Simulation summary

Within r²SCAN, O₇Sc₂Ti₂ (Fd3̄m, No. 227) is found to have an average volume per atom of 11 Å³ per atom.
Within DFT-LDA, In3GaSbAs3 (Pmm2) (+1% biaxial strain in the (001) plane) is found to have an elastic strain energy of 1.393 meV per atom and a half-trace of the in-plane stress tensor (compression negative) of 0.780 GPa.
Within r²SCAN, Co₂Na₈O₉Tl₆ (P3̄, No. 147) is found to have a magnetic moment of 0.2 Bohr magnetons per atom.
rhombohedral KNbO3 (R3m) was studied in GGA-PBEsol, where its average electron effective mass equals 0.65 m0.
Within DFT-LDA, a 2D slab of ordered HfTe₁.₅S₁.₅ (biaxial in-plane strain ε = +3%) is found to have a work function of 4.8 eV.
MoNSiW (Pmm2, No. 25) (under uniaxial strain of +1% in the [010] direction) was studied in GGA-PBE, where its average volume per atom equals 13 Å³ per atom.
AuB₃P₃ (Pm, No. 6) was studied in SCAN (remark: doubtful: it includes the strain energy of another functional's geometry), where its enthalpy of formation equals 0.1 eV per atom.
Si₃Ti₂Zr₃ (P6₃/mcm, No. 193) was studied in r²SCAN+rVV10 (remark: doubtful: it includes the strain energy of another functional's geometry), where its enthalpy of formation equals -0.9 eV per atom.
Within SCAN, CdHgSeTe (Pmm2, No. 25) (remark: doubtful: it includes the strain energy of another functional's geometry) is found to have an enthalpy of formation of -0.4 eV per atom.
Within PET-OMat-S (machine-learned potential), CoMnS₂ (R3̄m, No. 166) is found to have a bulk modulus B0 of 79 GPa.
Within GGA-PBE, Al₂LaO₆Sc (P4/mmm, No. 123) is found to have an enthalpy of formation of -3.1 eV per atom.
Ti3AuC (Pm-3m) was studied in optB88-vdW (remark: without LO-TO splitting), where its highest optical phonon frequency at Γ equals 673 cm-1.